Calculated properties

- ZnF2(110), ligand transfer F* + Si(CH3)3(NMe2) → NMe2* + SiF(CH3)3, which hands NMe2 to a top Zn atom (originally bonded to 5 F), 1.65 nm² cell: r2SCAN+rVV10 interatomic N-Zn distance in the activated complex (bond made by the reaction) 1.99 Å, interatomic Si-F distance in the activated complex (bond made by the reaction) 1.77 Å, interatomic Si-N distance in the activated complex (bond cleaved by the reaction) 2.35 Å, lower bound for the TS imaginary mode (magnitude) 69 cm^-1
- the reaction Si2Cl6* → SiCl2SiCl3* + Cl* on Si-terminated TaSi2(10-12) precovered with 5.2 I per nm², 1.53 nm² cell: harmonic transition-state theory on optB88-vdW//rev-vdW-DF2 (remark: the same calculation in rev-vdW-DF2 missed its lab check on clean surfaces' barriers; the saddle has no imaginary mode on a rigid slab; may be too fast, as any rise to the separated fragments isn't counted) log₁₀ of the forward rate constant kf (s⁻¹) at 200 °C -3.3, log₁₀ of the forward rate constant kf (s⁻¹) at 300 °C -0.7, log₁₀ of the forward rate constant kf (s⁻¹) at 400 °C 1.1, base-10 logarithm of the reaction probability per incident gas molecule at 300 °C, if not blocked by the layer -11.3
- borophosphosilicate glass with three B and two P to 14 Si (modelled as Si28B6P4O75), reaction P-O + HBr → P-Br + H-O of one molecule with one P-O bond, at one 1.56 Å bond picked as typical, with the attacked P bonded to 4 O, and the leaving O to 1 P and 1 Si at an angle of 138° to the bond, in the product: r2SCAN+rVV10 (remark: the glass is a bond-switching model) partial charge of the attacked phosphorus from Bader analysis 3.32 e, AIM charge on the departing oxygen atom -1.49 e, Bader charge on the Br atom of the molecule -0.33 e, atoms-in-molecules (AIM) net charge of the transferred hydrogen 0.68 e
- reaction Si3H8* → SiH3SiH2SiH2* + H* on Si-terminated C54-TiSi2(111) precovered with 3.9 (Cp) per nm², slab cell with a surface area of 1.82 nm²: harmonic transition-state theory on rev-vdW-DF2 (remark: this method missed its lab check on clean surfaces' barriers; the layer has a lower arrangement that the search missed; the barrier may be too high, as the path starts above the reactants' lowest state; the barrier may be too low, as DFT didn't follow the whole path) base-10 logarithm of the reaction probability per incident gas molecule at 300 °C, if not blocked by the layer -15.8
- magnesia in Fm-3m, no. 225, titanium atom occupying a magnesium lattice site paired with a magnesium vacancy, ground-state configuration in each charge state: hybrid DFT (HSE06) (remark: the supercell may bias an open shell's anisotropy; not checked against measurements) biaxial strain coefficient of the defect formation energy ((001) plane, tensile positive), lowest value over all orientations, charge state -1, Fermi energy at the valence-band edge -64 meV/%, biaxial strain coefficient of the defect formation energy ((001) plane, tensile positive), highest value over all orientations, charge state -1, Fermi energy at the valence-band edge -22 meV/%, minimum ∂E_form/∂ε over orientations, uniaxial tension along [110] with lateral relaxation, charge state -1, Fermi level at Ev -31 meV/%, max ∂E_form/∂ε for [110] uniaxial stress, tension positive, maximum taken over orientations, charge state q = -1, εF = VBM -9 meV/%
- 4H-carborundum, beryllium atom occupying a silicon lattice site paired with fluorine at an interstitial site, 4H polytype, charge -1, on the Si site with 4 C at 1.89 to 1.90 Å, atom: C with 1 F at 1.46 Å and 3 Si at 1.86 to 1.88 Å, 1.5 Å from the defect: HSE06 ΔSCF on r2SCAN geometries (remark: such values missed their lab check) C 1s binding energy shift with respect to the corresponding site in the pristine bulk 1.73 eV, C 1s core-level binding energy shift relative to the average over C sites in the perfect crystal 1.70 eV
- gaseous GeCl2, name: germanium dichloride: binary-encounter-Bethe (BEB) theory on G0W0 levels//ωB97X-D3(BJ) (remark: not checked against measurements) Maxwellian electron-impact ionization rate coefficient at Te = 2 eV 2.6e-16 m³/s, Maxwellian electron-impact ionization rate coefficient at Te = 3 eV 2.3e-15 m³/s, Maxwellian electron-impact ionization rate coefficient at Te = 5 eV 1.6e-14 m³/s, Maxwellian electron-impact ionization rate coefficient at Te = 10 eV 8e-14 m³/s
- elementary step SiH2I2* → SiHI2* + H* on the Co/Si-terminated CoSi(100) surface precovered by 3.2 Me-amd nm⁻², 1.56 nm² cell, Me-amd: N,N'-dimethylacetamidinate: RPBE//rev-vdW-DF2 (remark: the layer has a lower arrangement that the search missed; the barrier may be too low, as DFT didn't follow the whole path; it binds differently on the clean surface; the clean surface's cell may differ in width; the clean surface's value is doubtful) transition-state destabilization relative to the clean surface, both energies referenced to the gas (positive = less stable) 3.06 eV
- rutile titania, ruthenium atom occupying a titanium lattice site, charge +2, spin 1, about C2 symmetry, nucleus: O with 1 Ru at 1.93 Å and 2 Ti at 1.98 to 2.03 Å, 1.93 Å from the atom with the most spin, mean of 2 alike: DD-PBE0 on HSE06 geometries isotropic hyperfine parameter a for ¹⁷O -4.12 MHz, ¹⁷O dipolar hyperfine coupling T (A∥ = a_iso + 2T) -7.09 MHz, ¹⁷O nuclear quadrupole coupling e²Qq/h -3.70 MHz, site spin magnetisation (Voronoi-cell integration) 0.155 electrons
- a-Ga-Zn-O (cation ratio Ga:Zn = 2:1), O atom (bonded to 2 Ga and 1 Zn; 2.87 Å from the defect) at interstitial H (charge -1; as H on metal; nearest metals Zn at 1.6 Å, Ga at 1.9 Å, Ga at 2.9 Å, Ga at 2.9 Å and Ga at 3.0 Å): HSE06 on r2SCAN geometries (remark: such values missed their lab check; a learned potential made the glass; usually not the lowest form at this charge) C_Q(¹⁷O) 5.02 MHz
- gaseous Hf(vinyl)(NMe2)3⁻, doublet, anion of: tris(dimethylamido)(vinyl)hafnium: ωB97X-D3(BJ) (remark: the ion is at best metastable) q_Hirshfeld(Hf) 0.61 e, net charge on the vinyl ligand from Hirshfeld population analysis -0.64 e, lowest Hirshfeld charge on a single dimethylamido ligand -0.34 e, most positive Hirshfeld (stockholder) charge on a coordinated N(CH₃)₂ group -0.31 e, Hirshfeld ρs(Hf) 0.37, vinyl ligand spin population (Hirshfeld analysis) 0.55
- conversion of one adsorbed H2O2 to 2 adsorbed OH species on the molybdenum (110) surface precovered by (CH3)3CN at an areal density of 2.9 per nm², slab cell with a surface area of 1.75 nm²: harmonic transition-state theory on optB88-vdW//rev-vdW-DF2 (remark: the same calculation in rev-vdW-DF2 missed its lab check on clean surfaces' barriers; no saddle, as the path falls straight to the products; may be too fast, as any rise to the separated fragments isn't counted; a reactant or product has no intact minimum) log10 kb (s⁻¹ per site, unit coverages) at 300 °C -33.5
- Rh(EtCp)(chd) adsorbed on Rh(211) precovered with 7.9 NH per nm², 1.78 nm² cell, chd: 1,3-cyclohexadiene: optB88-vdW//rev-vdW-DF2 (remark: the same calculation in rev-vdW-DF2 missed its lab check on clean surfaces; an adsorbate's ring lies on the surface, and has nearly left its metal; it binds differently on the clean surface) adsorption energy difference from the bare surface (positive if weaker) 2.37 eV
- amorphous phase of In-Ga-Zn-O with 1:2:1 cation stoichiometry, O atom (bonded to 3 Ga; 3.76 Å from the defect) at interstitial H (charge -1; as a hydroxyl; nearest metals In at 2.7 Å, In at 2.9 Å, Ga at 3.1 Å, Ga at 3.2 Å and In at 3.2 Å): HSE06 on r2SCAN geometries (remark: such values missed their lab check; a learned potential made the glass; metals trap two of the electrons, and in HSE06 such forms are almost never as stable as charge +1; includes a lasting rearrangement of the glass) C_Q(¹⁷O) 5.12 MHz
- germanium-I, substitutional tin atom paired with hydrogen at an interstitial site, at the measured lattice, charge 0, spin 1/2, about C3v symmetry, nucleus: Ge with 4 Ge at 2.45 Å, 6.26 Å from the atom with the most spin, mean of 3 alike: hybrid DFT (HSE06) (remark: this charge is never the stable one; sensitive to the k-mesh) site spin magnetisation (Voronoi-cell integration) 0.013 electrons, local s-channel spin population (PAW-sphere projection) 0.002 electrons, local p-channel spin population (PAW-sphere projection) 0.006 electrons
- a-In-Ga-O (cation ratio In:Ga = 1:2), O atom (bonded to 2 In and 1 Ga at 1.79 to 2.12 Å), pristine, quenched model 3: LAK on r2SCAN geometries (remark: such values missed their lab check; a learned potential made the glass; the sign means little, as η is near 1) C_Q(¹⁷O) -4.60 MHz
- Ir-site Nb in amorphous Ir45Ta55, averaged over sites: PBEsol on r2SCAN geometries (remark: the same calculation in r2SCAN missed its lab check; a learned potential made the glass; some hops end in hardly any well; some hops differ from the host atom's; only 1 site gave a value; sites were chosen for an easy hop of the host's atom) ΔEa vs Ir self-diffusion, vacancy hop (barrier difference − binding) -0.55 eV
- single H substituting for one O in amorphous In–Sb oxide of composition In:Sb = 5:1, averaged over sites: DFT (r2SCAN) (remark: a learned potential made the glass; not checked against measurements; in r2SCAN it would probably ionise first at some sites) lowest activation energy for one-step transfer of H from metal to oxygen forming OH, charge +1 0.86 eV, min. hopping barrier (single hop), H moving among metals, charge state +1 1.75 eV
- Ta3N5 in the amorphous state, reaction Ta-N + H2 → Ta-H + H-N of one molecule with one Ta-N bond, single reaction site chosen for low ETS and low E_product, 2.2 Å bond, first shell of attacked Ta: 6 N, of leaving N: 3 Ta, θ at N = 94° and 172° relative to the bond: PBE0-D3(BJ) on r2SCAN+rVV10 geometries (remark: a learned potential made the glass; the attacked bond doesn't fully break) theoretical zone-center band gap of the transition-state supercell 2.95 eV, theoretical Γ-point band gap of the product supercell 3.03 eV
- GaN(10-10) with NH2 and H coadsorbed one per site on all first-layer Ga and N atoms respectively, gain peak (mostly the antisymmetric deformation of CH3 bonded to Si) in the infrared difference spectrum (after less before, reacting groups only, field normal to the surface, 20 cm-1 line width) of the step N-H* + SiMe3(NMe2) → N-SiMe3* + HNMe2, 1.0 nm² per periodic cell: r2SCAN+rVV10 (remark: the product may have lower forms) harmonic wavenumber 1453 cm^-1
- Cu-site Zn in amorphous Cu50Ta50, averaged over sites: DFT (r2SCAN) (remark: not checked against measurements; a learned potential made the glass; only 2 sites gave a value; sites were chosen for an easy hop of the host's atom) solute–vacancy binding energy for an adjacent Cu vacancy (positive = attraction) 0.07 eV, migration energy for exchange with a neighbouring Cu vacancy 0.64 eV
- intermediate in the aqueous cleavage of the Si-O bond of Si(OH)3-OH by OH⁻, 4 further explicit waters, etchant at 1 mol/L, associative path; at this point: adduct: ωB97M-V/SMD//B3LYP-D4 Wiberg bond index of the Si–O bond to the leaving group 0.65, q_IAO(central Si) 1.86 e, IAO charge on the leaving O -0.90 e
- amorphous phase of In-Ga-Zn-O with 10:1:1 cation stoichiometry, O atom (neighbours In at 2.03 Å (which has 5 O), In at 2.03 Å (6 O), In at 2.12 Å (5 O); 3.04 Å from the defect) at interstitial H (charge -1; as H on metal; nearest metals In at 1.7 Å, Zn at 2.2 Å, Ga at 3.0 Å, In at 3.1 Å and In at 3.5 Å): DFT (r2SCAN) (remark: such values missed their lab check; a learned potential made the glass; usually not the lowest form at this charge; includes a lasting rearrangement of the glass) C_Q(¹⁷O) 4.90 MHz, electric-field-gradient (EFG) asymmetry η 0.21
- gaseous SiH2(SMe2), name: (dimethyl sulfide)dihydridosilicon: G0W0@ωB97X-D3(BJ)//ωB97X-D3(BJ) (remark: not checked against measurements) BE of occupied level 11 (levels counted from the highest, degeneracies grouped) 20.9 eV, BE of occupied level 12 (levels counted from the highest, degeneracies grouped) 23.8 eV, BE of occupied level 13 (levels counted from the highest, degeneracies grouped) 26.2 eV
- amorphous phase of In-Ga-Zn-O with 2:3:1 cation stoichiometry, O atom (bonded to 2 Ga and 1 Zn; 3.76 Å from the defect) at an O vacancy holding one H (charge +1; as H on metal; the missing O was bonded to 2 Ga and 1 Zn; nearest metals Ga at 1.7 Å, Zn at 2.2 Å, Ga at 2.2 Å, Zn at 2.8 Å and Ga at 3.2 Å): LAK on r2SCAN geometries (remark: such values missed their lab check; a learned potential made the glass; includes a lasting rearrangement of the glass) C_Q(¹⁷O) 3.78 MHz
- HfZrO4 in Pc, N on O's site, on the O site with 2 Hf + 2 Zr neighbours at a mean 2.19 Å, net spin 1 μB at charge +4 and 0 μB at charge +3: HISS (remark: it has rearranged away from the named sites; one charge is never the lowest (negative U); this method missed its lab check) charge-state transition level (3+/4+) referenced to the VBM 1.65 eV, charge-state transition level (3+/4+) under the CBM 4.85 eV
- hydroxylated monoclinic ZrO2 (-111) facet with 4.5 μ-OH groups per nm², Cl atom (bonded to Si) of intact adsorbed SiHCl3, coverage 0.75 × 10¹⁴ cm⁻²: HSE06 ΔSCF on r2SCAN+rVV10 geometries (remark: not checked against measurements; at best metastable, as a reacted form is lower; a bond of the surface opens) EB(Cl 2p3/2) − EB(Cl 2p3/2, Cl bonded to Si in SiHCl3 gas) -3.46 eV
- a-Ga-Zn-O (cation ratio Ga:Zn = 1:1), O atom (bonded to 1 Ga and 3 Zn; 3.42 Å from the defect) at an O vacancy (charge +2; the missing O was bonded to 2 Ga and 1 Zn; nearest metals Ga at 1.7 Å, Ga at 2.0 Å, Zn at 2.3 Å, Ga at 2.6 Å and Ga at 2.7 Å): DFT (r2SCAN) (remark: not checked against measurements; a learned potential made the glass; without the cell's charged background, about 0.2 eV higher per unit of positive charge; with the core hole its sign may differ) initial-state O 1s core-level binding energy shift relative to the O average in the defect-free film 0.40 eV, O 1s binding energy shift without final-state effects, relative to the same atom in the absence of the defect 0.04 eV
- β-trisilicon tetranitride in P63/m, no. 176, aluminum atom occupying a silicon lattice site paired with a titanium atom occupying a silicon lattice site, charge 0, spin 1/2, about C1 symmetry, nucleus: Si with 4 N at 1.72 to 1.77 Å, 1.77 Å from the atom with the most spin, the lower in isotropic coupling's size of 2 such: hybrid DFT (HSE06) (remark: the isotropic part lacks core polarization) ²⁹Si Fermi contact term 24.8 MHz, anisotropic ²⁹Si hyperfine constant b (A∥ = a + 2b) 0.22 MHz
- Ti5Si3 in P63/mcm, Ge on Ti's site, the lowest of the inequivalent sites, rich limits set by the pure elements or spontaneous vacancies, ignoring other compounds: optB86b-vdW on r2SCAN geometries (remark: not checked against measurements) defect formation energy of dissolved Ge, Ti-rich chemical potentials, bulk Ge reference 2.07 eV, defect formation energy of dissolved Ge, Si-rich chemical potentials, bulk Ge reference 0.83 eV
- bare amorphous HfO2, F atom (bonded to Hf of the surface) of reacted HF (split into F (on Hf) and H (on O)), coverage 0.84 per nm²: HSE06 ΔSCF on r2SCAN+rVV10 geometries (remark: not checked against measurements; one small patch, and a learned potential made the glass; other products may be lower) EB(F 1s) − EB(F 1s, F bonded to H in HF gas) -4.73 eV
- aqueous conversion of [Fe(C2H3O2)(OH)(H2O)4] (octahedral, quintet, ligand bound by 1 carboxyl O) to [Fe(C2H3O2)(OH)(H2O)2] (square pyramidal, quintet, ligand bound by 2 carboxyl O), balanced by liquid water; ligand, in any protonation state: acetate: ωB97M-V/SMD//B3LYP-D4 with 12 explicit outer waters and a learned potential's vibrations (remark: not checked against measurements; unsure by about 10 kJ/mol; a structure keeps a stray imaginary mode) ΔG⦵ at 25 °C 13.0 kJ/mol